First-principles data

| crystal | case | functional | remark | WF after adsorption [eV] |
|---|---|---|---|---|
| bare Al(111) | intact adsorbed MoCl5, coverage 0.91 per nm² | r2SCAN on r2SCAN+rVV10 geometries | may be in another magnetic state | 5.41 |
| uncovered (111) face of silver | adsorbed product of the step TiCl4 → TiCl3* + Cl*, at a coverage of 0.87/nm² | r2SCAN on r2SCAN+rVV10 geometries | the product may have lower forms | 4.92 |
| bare Cu(111) | intact adsorbed tricarbonyl(1,3-cyclohexadiene)ruthenium, coverage 1.14 per nm² | r2SCAN on r2SCAN+rVV10 geometries | partly dissociated, with a bond stretched by over 18%; at best metastable, as a reacted form is lower | 4.25 |
| uncovered (110) face of tungsten | adsorbed product of the step BCl3 → BCl2* + Cl*, at a coverage of 0.88/nm² | r2SCAN on r2SCAN+rVV10 geometries | the product may have lower forms | 4.62 |